First-principles data

Task: estimate the DFT (PBE) result for zinc-blende AlAs (F-43m) (+0.75% uniaxial strain along [111]) (remark: doubtful: the result may have an error that comes from the set-up or the analysis).
Answer: average electron effective mass 0.33 mₑ
As measured, unstrained AlAs (F-43m) has an electron mass of 0.35 m_e (density-of-states, approximate).

Q: What does DFT (PBE) give for Ti2LaKO6 (#123) (under biaxial strain of -2.4% in the (001) plane) (remark: doubtful)?
A: The average electron effective mass is 0.61 mₑ.

Q: What does DFT (PBE) give for KAgBr2 (#123)?
A: The average electron effective mass is 0.26 mₑ.

Q: What does DFT (PBE) give for GaIn2AlN4 (#8) (under +2.25% shear between [010] and [100])?
A: The average electron effective mass is 0.10 mₑ.

Task: estimate the revPBE result for CaCdF4 (P4/mmm).
Answer: average electron effective mass 0.53 mₑ

Q: What does DFT (r2SCAN) give for BaSrTi2O6 (P4/mmm) (+1.5% biaxial strain in the (001) plane)?
A: The average electron effective mass is 0.63 mₑ.

Task: estimate the vdW-DF-cx result for InScO3 (#155).
Answer: average electron effective mass 0.35 mₑ

Q: What does DFT (PBEsol) give for NbTaLi2O6 (#148) (under biaxial strain of -1% in the (0001) plane)?
A: The average electron effective mass is 0.61 mₑ.

Q: What does PBE+D3(BJ) give for MoWS2Se2 (P-6m2)?
A: The average electron effective mass is 0.64 mₑ.

Task: estimate the DFT (r2SCAN) result for Ba2TiPbO6 (Amm2).
Answer: average electron effective mass 0.50 mₑ

Task: estimate the DFT (r2SCAN) result for CuIn5S4Se4 (Cmm2).
Answer: average electron effective mass 0.15 mₑ

Task: estimate the DFT (r2SCAN) result for Al3AsSb2 (P3m1).
Answer: average electron effective mass 0.12 mₑ

Q: What does DFT (PBE) give for thallium arsenic selenide (#160) (under biaxial strain of -1% in the (10-10) plane)?
A: The average electron effective mass is 0.40 mₑ.

Task: estimate the DFT (PBE) result for BaGeO3 (Amm2).
Answer: average electron effective mass 0.24 mₑ

Q: What does DFT (PBEsol) give for Ge3Si3N8 (R3) (+0.75% uniaxial strain along [0001])?
A: The average electron effective mass is 0.35 mₑ.

Q: What does DFT (PBEsol) give for Ga5AlN6 (R3) (-0.8% biaxial strain in the (0001) plane)?
A: The average electron effective mass is 0.20 mₑ.